compound & system & theory & remark & result \\
\hline
amorphous multicomponent oxide with In, Ga and Zn cations in a mole ratio of 1:3:2 & Ga atom (bonded to 4 O; 3.75 Å from the defect) at interstitial H (charge -1; as H on metal; nearest metals Ga at 1.6 Å, Ga at 2.5 Å, Zn at 2.8 Å, Zn at 2.9 Å and Zn at 3.4 Å) & LAK on r2SCAN geometries & such values missed their lab check; a learned potential made the glass; usually not the lowest form at this charge; includes a lasting rearrangement of the glass & ⁷¹Ga quadrupolar coupling constant C_Q -19.4 MHz \\
amorphous multicomponent oxide with In, Ga and Zn cations in a mole ratio of 1:2:1 & Ga atom (bonded to 5 O at 1.85 to 1.98 Å), defect-free, melt-quenched sample 3 & LAK on r2SCAN geometries & such values missed their lab check; a learned potential made the glass; the sign means little, as η is near 1 & ⁷¹Ga quadrupolar coupling constant C_Q 12.5 MHz \\
reduced-density amorphous InGaZnO4 (ρ = 5.24 g cm⁻³) & Ga atom (neighbours O at 1.83, 1.85 and 1.94 Å; H at 1.59 Å; nearest metal Ga at 3.02 Å; 1.59 Å from the defect) at an O vacancy holding one H (charge +1; as H on metal; the missing O was bonded to 2 Ga and 1 Zn; nearest metals Ga at 1.8 Å, Zn at 2.0 Å, Ga at 2.7 Å, Zn at 3.1 Å and Zn at 3.6 Å) & LAK on r2SCAN geometries & such values missed their lab check; a learned potential made the glass & ⁷¹Ga quadrupolar coupling constant C_Q 16.6 MHz; quadrupole asymmetry parameter η 0.83 \\
amorphous Ga2O3 & Ga atom (bonded to 4 O; 3.16 Å from the defect) at an O vacancy holding one H (charge -1; as H on metal; the missing O was bonded to 3 Ga; nearest metals Ga at 1.7 Å, Ga at 1.9 Å, Ga at 2.3 Å, Ga at 3.4 Å and Ga at 3.6 Å) & LAK on r2SCAN geometries & such values missed their lab check; a learned potential made the glass; metals trap two of the electrons, and in HSE06 such forms are almost never as stable as charge +1; the sign means little, as η is near 1 & ⁷¹Ga quadrupolar coupling constant C_Q -17.3 MHz \\
a-Ga-Zn-O (cation ratio Ga:Zn = 5:1) & Ga atom (neighbours O at 1.84, 1.87 and 1.88 Å; H at 1.52 Å; nearest metal Zn at 2.94 Å; 1.52 Å from the defect) at an O vacancy holding one H (charge -1; as H on metal; the missing O was bonded to 3 Ga; nearest metals Ga at 1.5 Å, Ga at 1.7 Å, Ga at 2.1 Å, Ga at 3.2 Å and Ga at 3.4 Å) & LAK on r2SCAN geometries & such values missed their lab check; a learned potential made the glass; metals trap two of the electrons, and in HSE06 such forms are almost never as stable as charge +1 & ⁷¹Ga quadrupolar coupling constant C_Q -23.7 MHz; quadrupole asymmetry parameter η 0.53 \\
amorphous multicomponent oxide with In, Ga and Zn cations in a mole ratio of 3:1:2 & Ga atom (bonded to 4 O; 2.78 Å from the defect) at an O vacancy holding two H (charge 0; as two H on metals; the missing O was bonded to 1 In, 1 Ga and 2 Zn; nearest metals Zn at 1.9 Å, Ga at 1.9 Å, Zn at 2.2 Å, In at 2.8 Å and Ga at 3.4 Å) & HSE06 on r2SCAN geometries & such values missed their lab check; a learned potential made the glass & ⁷¹Ga quadrupolar coupling constant C_Q 21.5 MHz \\
amorphous In-Ga oxide (In:Ga = 1:2) & Ga atom (bonded to 5 O; 3.49 Å from the defect) at an O vacancy (charge 0; the missing O was bonded to 1 In and 2 Ga; nearest metals Ga at 1.6 Å, Ga at 1.7 Å, In at 2.2 Å, In at 3.3 Å and Ga at 3.5 Å) & r2SCAN meta-GGA & such values missed their lab check; a learned potential made the glass & ⁷¹Ga quadrupolar coupling constant C_Q -9.9 MHz; quadrupole asymmetry parameter η 0.65 \\
amorphous multicomponent oxide with In, Ga and Zn cations in a mole ratio of 4:2:3 & Ga atom (bonded to 5 O at 1.84 to 2.32 Å), defect-free, melt-quenched sample 1 & r2SCAN meta-GGA & such values missed their lab check; a learned potential made the glass & ⁷¹Ga quadrupolar coupling constant C_Q -18.2 MHz; quadrupole asymmetry parameter η 0.54 \\
a-In-Ga-O (cation ratio In:Ga = 1:5) & Ga atom (bonded to 5 O at 1.88 to 2.02 Å) (the lower in coupling of 2 such), defect-free, melt-quenched sample 2 & r2SCAN meta-GGA & such values missed their lab check; a learned potential made the glass; the sign means little, as η is near 1 & ⁷¹Ga quadrupolar coupling constant C_Q -17.3 MHz; quadrupole asymmetry parameter η 0.94 \\
amorphous multicomponent oxide with In, Ga and Zn cations in a mole ratio of 2:1:2 & Ga atom (with a share of the trapped electrons; neighbours O at 1.86, 1.90, 1.91 and 1.99 Å; nearest metal In at 2.65 Å; 2.7 Å from the defect) at interstitial H (charge -1; as a hydroxyl; nearest metals Zn at 2.3 Å, In at 2.5 Å, Zn at 2.5 Å, In at 2.6 Å and Ga at 2.7 Å) & LAK on r2SCAN geometries & such values missed their lab check; a learned potential made the glass; it may ionize in a larger cell; metals trap two of the electrons, and in HSE06 such forms are almost never as stable as charge +1; includes a lasting rearrangement of the glass & ⁷¹Ga quadrupolar coupling constant C_Q -8.6 MHz; quadrupole asymmetry parameter η 0.82 \\
amorphous multicomponent oxide with In, Ga and Zn cations in a mole ratio of 1:1:4 & Ga atom (bonded to 4 O; 3.75 Å from the defect) at interstitial H (charge -1; as H on metal; nearest metals Zn at 1.7 Å, In at 2.0 Å, Zn at 2.4 Å, Zn at 3.1 Å and Ga at 3.3 Å) & HSE06 on r2SCAN geometries & such values missed their lab check; a learned potential made the glass; usually not the lowest form at this charge & ⁷¹Ga quadrupolar coupling constant C_Q 22.4 MHz \\
amorphous multicomponent oxide with In, Ga and Zn cations in a mole ratio of 1:4:1 & Ga atom (bonded to 4 O; 3.60 Å from the defect) at an O vacancy (charge 0; the missing O was bonded to 3 Ga; nearest metals Ga at 1.4 Å, Ga at 1.6 Å, Ga at 2.1 Å, Ga at 2.8 Å and Ga at 3.4 Å) & r2SCAN meta-GGA & such values missed their lab check; a learned potential made the glass & ⁷¹Ga quadrupolar coupling constant C_Q -17.0 MHz; quadrupole asymmetry parameter η 0.63 \\
a-Ga-Zn-O (cation ratio Ga:Zn = 1:2) & Ga atom (bonded to 4 O; 3.93 Å from the defect) at an O vacancy (charge +2; the missing O was bonded to 1 Ga and 2 Zn; nearest metals Zn at 2.1 Å, Ga at 2.5 Å, Zn at 2.5 Å, Ga at 2.6 Å and Ga at 3.7 Å) & r2SCAN meta-GGA & such values missed their lab check; a learned potential made the glass & ⁷¹Ga quadrupolar coupling constant C_Q -10.6 MHz; quadrupole asymmetry parameter η 0.47 \\
amorphous In-Ga oxide (In:Ga = 1:1) & Ga atom (bonded to 4 O; 2.82 Å from the defect) at interstitial H (charge -1; as a hydroxyl; nearest metals Ga at 2.5 Å, In at 2.7 Å, Ga at 2.8 Å, In at 3.1 Å and Ga at 3.3 Å) & HSE06 on r2SCAN geometries & such values missed their lab check; a learned potential made the glass; it may ionize in a larger cell; metals trap two of the electrons, and in HSE06 such forms are almost never as stable as charge +1; includes a lasting rearrangement of the glass & ⁷¹Ga quadrupolar coupling constant C_Q -9.7 MHz \\
amorphous In-Ga-Zn oxide (In:Ga:Zn = 2:1:1) & Ga atom (bonded to 4 O; 2.52 Å from the defect) at an O vacancy holding one H (charge +1; as H on metal; the missing O was bonded to 2 In, 1 Ga and 1 Zn; nearest metals In at 2.1 Å, Zn at 2.2 Å, In at 2.2 Å, Ga at 2.5 Å and Zn at 3.0 Å) & r2SCAN meta-GGA & such values missed their lab check; a learned potential made the glass & ⁷¹Ga quadrupolar coupling constant C_Q 19.3 MHz; quadrupole asymmetry parameter η 0.51 \\